crystal, space group, system, method, average displacement of first-nearest-neighbor atoms away from the defect site [angstrom], displacement d_max of the most displaced host atom [angstrom]
Ga₃Al₂PAs₄, P1, "point defect V_As⁰ (site 1 of 4), 30-atom cell", DFT (r2SCAN), -0.243, 0.406